Crystal & Symmetry & Case & Theory & Remark & Result & measured \\
\hline
NaTaF6 & P42/mcm & - & DFT (PBEsol) & - & single-crystal elastic constant C44 -1.33 GPa & - \\
InAl$_{3}$Sb$_{2}$As$_{2}$ & Cm & - & B1WC & - & theoretical minimum vertical band gap 0.699 eV & - \\
Ti2HfN3 & Immm & - & PET-OMat-S (machine-learned potential) & - & bulk modulus K 255 GPa & - \\
ZrSn$_{2}$S$_{3}$Se$_{3}$ & P3m1 & - & optB88-vdW & - & volume 25 A^3/atom & - \\
Ti$_{4}$C$_{3}$N & Cmmm & - & DFT (PBEsol) & - & DOS within ~0.2 eV of E$_{F}$ 0.228 states/eV per atom & - \\
Mg$_{2}$Zn$_{2}$S$_{3}$Te & Cmmm & - & r2SCAN meta-GGA & - & theoretical energy band gap 0.0 eV & - \\
ZrRuFeSi (zirconium ruthenium iron silicide) & F$\bar{4}$3m & - & HSE06 hybrid DFT & - & volume 14 A^3/atom & - \\
Hf$_{4}$ZnN$_{2}$S & P$\bar{6}$m2 & - & MACE-MPA-0 (machine-learned potential) & - & bulk modulus K 149 GPa & - \\
TiIn$_{3}$ intermetallic & I4/mmm & - & HSE06 hybrid DFT & - & volume 21 A^3/atom & - \\
Sc$_{6}$Al$_{2}$CN & Fm$\bar{3}$m & - & r2SCAN+rVV10 & - & volume 18 A^3/atom & - \\
MgPbSeS & P1 & - & rMS-RPBEl & - & heat of formation -0.8 eV per atom & - \\
CuGa$_{2}$S$_{3}$Br & Cm & - & DFT (PBEsol) & doubtful & ⟨ε$_{∞}$⟩ 6.758; static refractive index n(0) averaged over directions 2.600 & - \\
LaAuSi & Pmma & - & HSE06 hybrid DFT & - & theoretical energy band gap 0.0 eV & - \\
LuScGe$_{2}$ (lutetium scandium germanide) & Amm2 & - & HSE06 hybrid DFT & - & DOS within ~0.2 eV of E$_{F}$ 0.372 states/eV per atom; mean magnitude of the group velocity on the Fermi surface 6.226 10⁵ m/s & - \\
LaRh$_{2}$Si$_{2}$C & I4/mmm & fixed LaRh$_{2}$Si$_{2}$N cell & MACE-MPA-0 (machine-learned potential) & - & lowest optical phonon frequency at Γ (imaginary shown as negative) 69.08 cm-1 & - \\
CuRh$_{2}$Zn intermetallic & I$\bar{4}$m2 & fixed IrRh$_{2}$Zn cell & DFT (PBEsol) & - & DOS within ~0.2 eV of E$_{F}$ 1.237 states/eV per atom; mean magnitude of the group velocity on the Fermi surface 1.902 10⁵ m/s; near-E$_{F}$ spin polarization -6.81 %; highest spin magnetic moment among all atomic sites 0.263 μB; free-carrier plasma energy in the c direction 3.082 eV; mean ρ$_{0}$ × λ over crystal directions 11.14 10⁻¹⁶ Ω m² & - \\
CaCu2SiSe2Te2 & C2 & - & HSE06 hybrid DFT & - & lowest optical phonon frequency at Γ (imaginary shown as negative) 36.54 cm-1 & - \\
ordered GaP$_{0.75}$As$_{0.25}$ & P3m1 & biaxial ε$_{∥}$ = -0.5%, (11$\bar{2}$0) plane & r2SCAN meta-GGA & without LO-TO splitting & highest phonon wavenumber at q = 0 (without LO–TO splitting) 386 cm-1 & - \\
hexagonal CdSe & - & - & r2SCAN meta-GGA & - & lattice parameter along the a axis 4.340 Å; c-axis lattice parameter 7.078 Å; mass density 5.504 g/cm3; mean nearest-neighbour (NN) spacing 2.655 Å; mean nearest-neighbour (NN) distance of selenium for a coordination number of 4 2.657 Å & a = 6.05 Å, density 5.673 g/cm³ (cadmoselite, hexagonal, 298 K, X-ray cell volume) \\
Y$_{2}$Ir$_{2}$Cu intermetallic & Immm & uniaxial strain ε = -3% along [010] & r2SCAN+SOC & - & volume 19 A^3/atom & - \\
YIn$_{2}$GaN$_{4}$ (yttrium indium gallium nitride) & P$\bar{4}$2m & - & DFT (PBEsol) & - & θ$_{D}$ from elastic constants 369.6 K & - \\
Ag$_{3}$SO$_{4}$F & P$\bar{4}$3m & - & r2SCAN meta-GGA & - & m$_{e}$* 0.43 m_0 & - \\
PtAlGe (platinum aluminum germanide) & F$\bar{4}$3m & - & MS-PBEl & - & volume 17 A^3/atom & - \\
RbYSSe & R3m & - & r2SCAN meta-GGA & - & mass density 4.086 g/cm3; mean nearest-neighbour (NN) spacing 2.952 Å; lattice parameter along the a axis 4.142 Å; c-axis lattice parameter 23.42 Å; average distance from the Rb site to its 6 nearest neighbors 3.379 Å & - \\